formula, case, theory, remark, ¹⁷O C_Q [MHz]
amorphous InGaZnO4, "O atom (bonded to 1 In and 3 Zn; 2.32 Å from the defect) at an O vacancy holding one H (charge -1; as H on metal; the missing O was bonded to 1 In and 3 Zn; nearest metals In at 1.4 Å, Zn at 2.2 Å, Zn at 2.4 Å, Zn at 3.0 Å and In at 3.2 Å)", LAK on r²SCAN geometries, "such values missed their lab check; a learned potential made the glass; metals trap two of the electrons, and in HSE06 such forms are almost never as stable as charge +1; includes a lasting rearrangement of the glass", -2.38